- 6H-ZnSe: DFT-r2SCAN mean phonon frequency (Zn) 146 cm-1, mean phonon frequency (Se) 162 cm-1
- Zn2Mn3O8 [C2/m, no. 12]: r2SCAN+U mean phonon frequency (Zn) 176 cm-1, mean phonon frequency (Mn) 348 cm-1, mean phonon frequency (O) 483 cm-1
- CaMg2TeO6 [R3, no. 146]: DFT-r2SCAN mean phonon frequency (Ca) 243 cm-1, mean phonon frequency (Mg) 317 cm-1, mean phonon frequency (Te) 261 cm-1, mean phonon frequency (O) 457 cm-1
- NaCr3O8 [C2/m, no. 12]: r2SCAN+U mean phonon frequency (Na) 164 cm-1, mean phonon frequency (Cr) 398 cm-1, mean phonon frequency (O) 452 cm-1
- RbCrO3Cl [P2_1/c, no. 14]: DFT-r2SCAN mean phonon frequency (Rb) 73 cm-1, mean phonon frequency (Cr) 413 cm-1, mean phonon frequency (Cl) 160 cm-1, mean phonon frequency (O) 419 cm-1
- As2Te5 [C2/m]: r2SCAN+rVV10 mean phonon frequency 103 cm-1, Debye temperature of the mean phonon frequency 197 K, widest phonon gap 0 cm-1, zero point energy 19.1 meV/atom, isochoric specific heat at 298 K 0.216 J/(g K)
- CaFe2O4 [Pnma]: r2SCAN+U mean phonon frequency (Ca) 239 cm-1, mean phonon frequency (Fe) 244 cm-1, mean phonon frequency (O) 419 cm-1
- Nb3VS6 [P6_322, no. 182]: DFT-r2SCAN mean phonon frequency 276 cm-1, Debye temperature of the mean phonon frequency 529 K, widest phonon gap 14 cm-1, zero point energy 51.3 meV/atom, isochoric specific heat at 298 K 0.408 J/(g K)
- Ba2TaO4 [I4/mmm]: DFT-r2SCAN mean phonon frequency 261 cm-1, Debye temperature of the mean phonon frequency 501 K, widest phonon gap 29 cm-1, zero point energy 48.6 meV/atom, isochoric specific heat at 298 K 0.286 J/(g K)
- Na2H2P2O6·6H2O [C2/c]: r2SCAN+rVV10 mean phonon frequency (Na) 200 cm-1, mean phonon frequency (H) 1682 cm-1, mean phonon frequency (P) 590 cm-1, mean phonon frequency (O) 426 cm-1
- TlCoPaS3 [Cmcm, no. 63]: DFT-r2SCAN mean phonon frequency 164 cm-1, Debye temperature of the mean phonon frequency 314 K, widest phonon gap 52 cm-1, zero point energy 30.4 meV/atom, isochoric specific heat at 298 K 0.237 J/(g K)
- AgMn2GeTe4 [I-42m, no. 121]: r2SCAN+rVV10 mean phonon frequency (Ag) 77 cm-1, mean phonon frequency (Mn) 154 cm-1, mean phonon frequency (Ge) 153 cm-1, mean phonon frequency (Te) 96 cm-1
- MgCoPdO4 [Imma, no. 74]: r2SCAN+U mean phonon frequency 375 cm-1, Debye temperature of the mean phonon frequency 719 K, widest phonon gap 0 cm-1, zero point energy 69.7 meV/atom, isochoric specific heat at 298 K 0.517 J/(g K)
- SrAl2Te4 [I422, no. 97]: r2SCAN+rVV10 mean phonon frequency (Sr) 83 cm-1, mean phonon frequency (Al) 280 cm-1, mean phonon frequency (Te) 98 cm-1
- RbGe3TaO9 [P-6c2, no. 188]: DFT-r2SCAN mean phonon frequency (Rb) 68 cm-1, mean phonon frequency (Ge) 304 cm-1, mean phonon frequency (Ta) 179 cm-1, mean phonon frequency (O) 470 cm-1
- Ag2Cu2TiS4 [I-42m, no. 121]: DFT-r2SCAN mean phonon frequency (Ag) 71 cm-1, mean phonon frequency (Cu) 127 cm-1, mean phonon frequency (Ti) 295 cm-1, mean phonon frequency (S) 260 cm-1
- IrSi3As2 [P1, no. 1]: DFT-r2SCAN mean phonon frequency (Ir) 138 cm-1, mean phonon frequency (Si) 344 cm-1, mean phonon frequency (As) 199 cm-1
- CsCl-type RuSi: DFT-r2SCAN mean phonon frequency (Ru) 201 cm-1, mean phonon frequency (Si) 301 cm-1
- β-CuB4O7: DFT-r2SCAN mean phonon frequency (Cu) 217 cm-1, mean phonon frequency (B) 840 cm-1, mean phonon frequency (O) 621 cm-1
- BaSrAuN [Cmcm, no. 63]: r2SCAN+rVV10 mean phonon frequency 142 cm-1, Debye temperature of the mean phonon frequency 272 K, widest phonon gap 53 cm-1, zero point energy 26.3 meV/atom, isochoric specific heat at 298 K 0.216 J/(g K)
- YRh2B2C [I4/mmm]: DFT-r2SCAN mean phonon frequency (Y) 118 cm-1, mean phonon frequency (Rh) 184 cm-1, mean phonon frequency (B) 540 cm-1, mean phonon frequency (C) 570 cm-1
- CuBr2 [C2/m, no. 12]: r2SCAN+rVV10 mean phonon frequency (Cu) 145 cm-1, mean phonon frequency (Br) 114 cm-1
- samarium gallium garnet (Sm3Ga5O12): DFT-r2SCAN mean phonon frequency (Sm) 144 cm-1, mean phonon frequency (Ga) 245 cm-1, mean phonon frequency (O) 453 cm-1
- Bi2NiAlO6 [R3, no. 146]: r2SCAN+U mean phonon frequency (Bi) 108 cm-1, mean phonon frequency (Ni) 225 cm-1, mean phonon frequency (Al) 386 cm-1, mean phonon frequency (O) 396 cm-1
- GeF2 [P212121]: r2SCAN+rVV10 mean phonon frequency (Ge) 165 cm-1, mean phonon frequency (F) 242 cm-1
- orthorhombic AgAlO2: DFT-r2SCAN mean phonon frequency (Ag) 77 cm-1, mean phonon frequency (Al) 469 cm-1, mean phonon frequency (O) 462 cm-1
- MgHg3S4 [P-43m]: r2SCAN+rVV10 mean phonon frequency (Mg) 255 cm-1, mean phonon frequency (Hg) 55 cm-1, mean phonon frequency (S) 241 cm-1
- melilite-type Eu2MnSi2O7: r2SCAN+U mean phonon frequency 399 cm-1, Debye temperature of the mean phonon frequency 765 K, widest phonon gap 183 cm-1, zero point energy 74.1 meV/atom, isochoric specific heat at 298 K 0.411 J/(g K)
- YSiF7 [P2_1, no. 4]: DFT-r2SCAN mean phonon frequency (Y) 199 cm-1, mean phonon frequency (Si) 570 cm-1, mean phonon frequency (F) 350 cm-1
- alpha-PbO2-type SnO2: DFT-r2SCAN mean phonon frequency (Sn) 213 cm-1, mean phonon frequency (O) 474 cm-1
- BiPt3O8 [P6_3mc, no. 186]: DFT-r2SCAN mean phonon frequency (Bi) 115 cm-1, mean phonon frequency (Pt) 200 cm-1, mean phonon frequency (O) 478 cm-1
- Sc2GeSe [R-3m, no. 166]: DFT-r2SCAN mean phonon frequency (Sc) 196 cm-1, mean phonon frequency (Ge) 173 cm-1, mean phonon frequency (Se) 143 cm-1